Simulation summary

crystal & case & functional & remark & oxygen-17 quadrupolar coupling C_Q [MHz] \\
\hline
a-InGaZnO$_4$ cooled at a rate of 270 × 10¹² K/s & O atom (bonded to 2 In and 1 Zn; 3.04 Å from the defect) at an O vacancy (charge 0; the missing O was bonded to 2 In and 2 Zn; nearest metals Zn at 1.7 Å, In at 1.9 Å, In at 2.1 Å, Zn at 2.6 Å and Zn at 3.2 Å) & LAK on r²SCAN geometries & such values missed their lab check; a learned potential made the glass & 4.05 \\